hydroxylated monoclinic ZrO₂(001) surface with a bridging OH density of 7.5 nm⁻², reaction O-H* + O-HfCl3* → (O)2HfCl2* + HCl (later ligand exchange; following O-H* + HfCl4 → O-HfCl3* + HCl; the grafted Hf is bonded to two O and one OH of the surface), 1.07 nm² slab cell by ωB97M-V//r2SCAN+rVV10 (remark: not checked against measurements) => E_rxn to fully separated products 2.47 eV, reaction energy to separated products at the most favorable site found 1.67 eV, E_rxn, adsorbed final state, no desorption 1.97 eV, energy cost of desorbing the gaseous product from the surface 0.50 eV
O_i in a-In-Ga-Zn-O (In:Ga:Zn = 3:2:1), mean over sites, Fermi level at the conduction band minimum, against ½O₂ by HSE06 (relaxed in HSE06) (remark: a learned potential made the glass; not checked against measurements, and a related check on crystals missed) => defect formation energy E^f[X^q] for q = 0 0.90 eV, defect formation energy E^f[X^q] for q = -1 0.46 eV, defect formation energy E^f[X^q] for q = -2 -0.79 eV
α-cristobalite SiO2(101) with 4.9 single silanols per nm², C atom (in C9H24HfN3; bonded to 3 H and C; one of 3 alike) of the adsorbed product of the step O-H* + Hf(NEtMe)4 → O-Hf(NEtMe)3* + HNEtMe, coverage 0.61 per nm² by PBEsol ΔSCF on r2SCAN+rVV10 geometries (remark: its lab check passed, but had no case like this; the product may have lower forms) => binding energy Eb of the carbon 1s level with respect to the vacuum level of the surface without adsorbates (calibrated to one measured line) 289.88 eV
reaction Ir(MeCp)(chd)* + O* → Ir(cyclo[C(CH2)CHCHCHCH])(chd)* + OH* on Ir(211), chd: 1,3-cyclohexadiene by harmonic transition-state theory on r2SCAN+rVV10//rev-vdW-DF2 (remark: the same calculation in rev-vdW-DF2 missed its lab check on barriers) => log10 k_fwd (s⁻¹ per site, unit coverages) at 200 °C -11.0, log10 k_fwd (s⁻¹ per site, unit coverages) at 300 °C -6.9, log10 k_fwd (s⁻¹ per site, unit coverages) at 400 °C -4.0
gaseous RuCl2, name: ruthenium dichloride by ωB97M-V//ωB97X-D3(BJ) => change in cation energy upon geometry optimization from the neutral structure -0.39 eV, ΔE_relax (anion, neutral geometry → anion geometry) -0.08 eV
amorphous In-Ga-Zn oxide (In:Ga:Zn = 2:1:1), In atom (bonded to 5 O; 3.36 Å from the defect) at interstitial H (charge +1; as a hydroxyl; nearest metals Ga at 2.3 Å, In at 2.4 Å, Ga at 2.5 Å, Ga at 2.8 Å and In at 3.0 Å) by LAK on r2SCAN geometries (remark: such values missed their lab check, which had only other elements; a learned potential made the glass) => C_Q (e²qQ/h) of ¹¹⁵In 219 MHz
the gas-phase reaction Mo2Cl10 → 2 MoCl5 by CCSD(T)//PBE0-D3(BJ) (remark: not checked against measurements; a ground state's spin is unsure) => 298 K dissociation enthalpy 63.7 kJ mol⁻¹
hydrogen-terminated silicon (110) surface with one H atom on each topmost Si, reaction Si-H* + SiCl4 → Si-SiCl3* + HCl, in-plane cell area 1.25 nm², pressure of the gas 10 Pa by transition-state theory on r2SCAN+rVV10 (remark: this method missed its lab check on sticking probabilities; with estimated vibrations) => log10 of the site-normalized net reaction rate in s⁻¹ at 150 °C, with competing channels neglected -30.4, log10 of the site-normalized net reaction rate in s⁻¹ at 250 °C, with competing channels neglected -24.5, log10 of the site-normalized net reaction rate in s⁻¹ at 350 °C, with competing channels neglected -20.5, log10 of the site-normalized net reaction rate in s⁻¹ at 450 °C, with competing channels neglected -17.6
interstitial F in amorphous InGaZnO4, at a site where it rests at charge -1 as a fluoride ion, with F bonded to In at 2.12 Å, In at 2.12 Å, Fermi level at the conduction band minimum, against ½F2 by DD-PBE0 (remark: a learned potential made the glass; not checked against measurements; one site in one model) => defect formation energy E^f[X^q] for q = -1 -3.97 eV
isolated slab with 6 metal-atom layers built from bulk P21/c HfO₂ in the (001) orientation, 2×1 cell, bare, doped with 2 N for O and 1 O vacancy per 53 Å² cell, dopants in the outermost cation layer by r2SCAN+rVV10 (remark: not checked against measurements) => dopant solution energy referenced to NH₃ (taken up) and H₂O (released) 2.691 eV per N, vacuum-level offset of the doped film minus that of the undoped film (dopant-side face relative to the opposite face) -0.08 eV
GaN, vacancy-hydrogen pair (V_Ga–Hᵢ), charge +1, spin 3/2, about Cs symmetry, nucleus: Ga with 4 N at 1.93 to 1.95 Å, 1.94 Å from the atom with the most spin by PBEsol on HSE06 geometries (remark: a state with opposed spins is lower; the ground state is unsure; the isotropic part lacks core polarization) => isotropic hf interaction constant a of ⁶⁹Ga -28.0 MHz, Ga-69 dipolar hyperfine constant A_dip (A∥ = A_iso + 2A_dip) -0.48 MHz
Ru(101̄5) with adsorbed CC(C)O by RPBE//rev-vdW-DF2 (remark: the same calculation in rev-vdW-DF2 missed its lab check) => formation energy relative to CH₄(g), H₂O(g) and H₂(g) 5.16 eV
polar orthorhombic (Pca21) ZrO2 with Zn on 3.12% of the cation sites and compensating vacancies on 1.56% of the O sites, stress-free, one quasi-random Zr31ZnO63 cell, lowest unconstrained path found for polarization reversal in 32 formula units by HSE06 on r2SCAN+rVV10 geometries (remark: not checked against measurements) => activation barrier for ferroelectric switching 24.9 meV per formula unit
short-circuited Mo(110)/Pca2_1-Hf₀.₅Zr₀.₅O₂(001)/Mo(110) heterostructure, 8 cation planes thick, ordered alloy, bcc Mo strained to fit the film, abrupt single-domain model, polarization counted from cubic fluorite, with Y in place of all the outermost cations and 1/2 O removed for each outermost cation at its top interface, at the bottom electrode by LDA on r2SCAN+rVV10 geometries (remark: the same calculation in r2SCAN+rVV10 missed its lab check; includes any change in the interface's bonding) => electron barrier with polarization pointing away from the electrode minus that with it pointing toward the electrode 0.15 eV
OH/4H-SiC(0001) (one OH on every first-layer Si), reaction Mo(CO)6 → Mo(CO)5* + CO, in-plane cell area 0.98 nm², pressure of the gas 10 Pa by transition-state theory on ωB97M-V//r2SCAN+rVV10 (remark: not checked against measurements; on the hexagonally stacked one of this polytype's two terraces) => Arrhenius activation energy for desorption of the gaseous product at 250 °C 0.08 eV, log10(k_des/s⁻¹) of the gaseous product at 250 °C 13.0
gas-phase ligand exchange Ru(CH3)Cp(CO)2 + AlH3 → RuHCp(CO)2 + AlH2(CH3) by transition-state theory with Eckart tunneling on PBE0-D3(BJ)//ωB97X-D3(BJ) (remark: not checked against measurements) => log₁₀[k∞(100 °C)/(cm³ molec⁻¹ s⁻¹)] -24.5, log₁₀[k∞(200 °C)/(cm³ molec⁻¹ s⁻¹)] -22.2, log₁₀[k∞(300 °C)/(cm³ molec⁻¹ s⁻¹)] -20.7, log₁₀[k∞(400 °C)/(cm³ molec⁻¹ s⁻¹)] -19.5
RuSi (Pm3̄m), Oᵢ migration by r2SCAN+rVV10 + harmonic transition-state theory on rescaled r2SCAN geometries and vibrations (remark: not checked against measurements; most of the impurity would be trapped at vacancies, so a measured diffusivity would be lower; reaching this path from the most stable site may cost more) => log₁₀ D (D in m²/s) at 100 °C -14.6, log₁₀ D (D in m²/s) at 400 °C -11.3, log₁₀ D (D in m²/s) at 800 °C -9.7, apparent activation energy of the diffusion coefficient at 400 °C 0.55 eV, log10 of the diffusion pre-exponential factor D0 (m²/s) at 400 °C -7.2
Au adatom on suspended graphene with a V4 vacancy (a C atom plus its three nearest neighbours), adsorption site, 68-atom periodic sheet by r2SCAN+rVV10 => electron work function at the surface on the atom's side 4.42 eV
gaseous WF5(OiPr), name: pentafluoro(isopropoxo)tungsten by ωB97M-V//ωB97X-D3(BJ) (remark: not checked against measurements; the ion is at best metastable) => IP_ad 10.57 eV
gas-phase dissociation AlMe(hfac)⁺ → AlMe⁺ + hfac, hfac: hexafluoroacetylacetonato by ωB97M-V//ωB97X-D3(BJ) (remark: not checked against measurements) => energy change on dissociation at 0 K 6.02 eV
a 5-atom Ti cluster on Ti(0001), unreacted with the surface by PBEsol (remark: the same calculation in r2SCAN+rVV10 missed its lab check; the program warned about an electronic state; the slab's magnetism may be an artefact; its magnetic state differs between methods) => energy of the heaped or upright form less the flat-lying form 1.63 eV
sublimation Zn2(C7H12NS2)4(s) → Zn2(C7H12NS2)4(g) (C7H12NS2 has SMILES CC1CCN(C(=S)[S-])CC1), crystal of discrete molecules packed in P1̄, 1 f.u. in the primitive cell by r2SCAN+rVV10//rev-vdW-DF2 (remark: the same calculation in rev-vdW-DF2 missed its lab check on differences between like compounds) => magnitude of the static lattice energy (vibrations neglected) 279.4 kJ mol⁻¹, ΔH_sub(298 K) estimated as ΔE_static − 2RT 274.5 kJ mol⁻¹
gas-phase C₂H₄⁺ formation via e⁻ + Co(C₂H₄)₂ → Co(C₂H₄) + C₂H₄⁺ + 2e⁻ by B2GP-PLYP-D3(BJ)//ωB97X-D3(BJ) (remark: not checked against measurements; a ground state's spin is unsure) => thermochemical threshold Eth(0 K) 11.82 eV
gas-phase dissociative ionization e⁻ + ZrF2(NMe2) → ZrF(NMe2) + F⁺ + 2 e⁻ by r2SCAN-D4//ωB97X-D3(BJ) (remark: not checked against measurements; a ground state's spin is unsure) => thermochemical threshold Eth(0 K) 24.51 eV
LiNbO₃ (R3c), structure type LiNbO₃, tensile axis ∥ [101̄0], other σij = 0 by r2SCAN => lateral strain normal to both the tensile axis and [1̄21̄0] at 1% elongation -0.2 %, lateral strain normal to both the tensile axis and [1̄21̄0] at 2.5% elongation -0.5 %, lateral strain normal to both the tensile axis and [1̄21̄0] at 5% elongation -0.9 %, lateral strain normal to both the tensile axis and [1̄21̄0] at 7.5% elongation -1.1 %, lateral strain normal to both the tensile axis and [1̄21̄0] at 8.8% elongation -1.2 %, lateral strain normal to both the tensile axis and [1̄21̄0] at 10% elongation -1.2 %
SiH2(NEt2)2 adsorbed on bare Si0.5Ge0.5(100), with buckled dimers (p(2×2)), associative (non-dissociative) adsorption at 0.41 nm⁻² by HSE06-D3//r2SCAN+rVV10 (remark: the same calculation in r2SCAN+rVV10 missed its lab check; one random arrangement of the alloy) => adsorption energy E_ads (negative = exothermic) -2.00 eV
clean TiN(100), tricarbonyl(2,3-dimethylbutadiene)ruthenium adsorbed on a full inhibitor layer of bis(dimethylamino)dimethylsilane (bound by SiMe2(NMe2)2 → SiC4H12N* + C2H6N*; 1.1 per nm²), lateral cell area: 1.78 nm² by r2SCAN+rVV10 => nearest-neighbor distance from the molecule's O to surface Ti 2.27 Å, nearest-neighbor distance from the molecule's C to surface Ti 2.18 Å, height of the precursor Ru atom above the topmost heavy atom of the undisturbed layer 0.6 Å, q_Bader of the adsorbed molecule -1.26 e
C₆H₆(ads) on tetragonal MoSi₂(112), Si termination, simulation cell of 1.24 nm² in the surface plane by RPBE//rev-vdW-DF2 (remark: not checked against measurements; the surface itself rearranges; a forced packing, past saturation) => average chemisorption or physisorption energy per adsorbate at 3.2 per nm², negative if bound 2.10 eV
[Al(C₂O₄)(H₂O)₄]+ in aqueous media, octahedral, singlet, ligand bound by 2 carboxyl O; ligand, in any protonation state: oxalate by B3LYP-D4/C-PCM with no outer waters => highest harmonic vibrational frequency 3805 cm⁻¹
diffusion of the Co vacancy along the Σ5 (310)[001] symmetric tilt grain boundary in fluorite CoSi2 by PBEsol (remark: not checked against measurements) => segregation energy of the defect from the CoSi₂ lattice interior (negative = trapped at the boundary) -1.02 eV
gaseous AlHF2, name: difluorohydridoaluminium by ωB97M-V without VV10//ωB97X-D3(BJ) => magnitude of the dipole moment 1.42 D
the gas-phase addition MoO2I2 + N2H4 → MoO(NH2NH)(OH)I2 by ωB97X-D3(BJ) => reaction entropy ΔSr (298 K, 1 bar) -175.3 J/(mol K), ZPE correction to ΔH_rxn 5.8 kJ mol⁻¹